DFT results

GdFe₂B₂ [I4/mmm] / r2SCAN meta-GGA / L*: 73 / CIE a*: 5 / b* value: 1 / CIELAB chroma C*: 5
CaAu₁₁Ge [C2/m] / r2SCAN meta-GGA / L*: 84 / CIE a*: 1 / b* value: 11 / CIELAB chroma C*: 11
Ca₃Mg₂Zn₂ [C2/m] / r2SCAN meta-GGA / L*: 90 / CIE a*: 1 / b* value: 6 / CIELAB chroma C*: 6
CaZr₂H₇ [I4mm] / r2SCAN meta-GGA / L*: 67 / CIE a*: 1 / b* value: 0.00 / CIELAB chroma C*: 1
NaCl-type HgTe / r2SCAN+rVV10 / L*: 82 / CIE a*: -1 / b* value: -8 / CIELAB chroma C*: 8
Ba2Pd4ZnSb3 [P-4m2] / r2SCAN meta-GGA / L*: 74 / CIE a*: 11 / b* value: 19 / CIELAB chroma C*: 22
LaNiPtSn₂ [P2₁/m] / r2SCAN meta-GGA / L*: 75 / CIE a*: 0.00 / b* value: 9 / CIELAB chroma C*: 9
Sr₂Zn₃ [Cmcm] / r2SCAN meta-GGA / L*: 87 / CIE a*: -2 / b* value: 6 / CIELAB chroma C*: 6
Ba3Mg8Ag3 [Immm] / r2SCAN meta-GGA / L*: 87 / CIE a*: 0.00 / b* value: 7 / CIELAB chroma C*: 7
CaAu₂Ga₅ [Immm] / r2SCAN meta-GGA / L*: 86 / CIE a*: 0.00 / b* value: 1 / CIELAB chroma C*: 1
HoRuB₂ [Pnma] / r2SCAN meta-GGA / L*: 77 / CIE a*: -2 / b* value: 9 / CIELAB chroma C*: 9
IrGaAl₄ [I4₁/amd] / r2SCAN meta-GGA / L*: 69 / CIE a*: 6 / b* value: -9 / CIELAB chroma C*: 11